Calculated properties

Be4TiSc (space group P-3m1)
functional: r²SCAN
formation enthalpy: -0.15 eV per atom

V3O2 (space group P21/m)
functional: r²SCAN
formation enthalpy: -1.80 eV per atom

Na2RaSiO4 (space group P21/m)
functional: r²SCAN
formation enthalpy: -2.62 eV per atom

CrAl2Cu2Se5 (space group C2)
functional: r2SCAN+rVV10
formation enthalpy: -0.65 eV per atom

CoTl2I4 (space group P21)
functional: r2SCAN+U
formation enthalpy: -0.58 eV per atom

Ni2ZrSi2 (space group I4/mmm)
functional: r2SCAN+rVV10
formation enthalpy: -0.86 eV per atom

HgCo2O4 (space group Fd-3m), no spin
functional: r²SCAN
formation enthalpy: -1.02 eV per atom

TiLuSbO6 (space group P312)
functional: r²SCAN
formation enthalpy: -2.81 eV per atom

KRb3Se2 (space group R-3m)
functional: r²SCAN
formation enthalpy: -1.15 eV per atom

Ag4SeS (space group Amm2)
functional: r²SCAN
formation enthalpy: -0.11 eV per atom

PtMgB (space group P213), spin-unpolarized
functional: PBE
formation enthalpy: -0.33 eV per atom

InBi2Se4I (space group C2/m)
functional: HSEsol
formation enthalpy: -0.49 eV per atom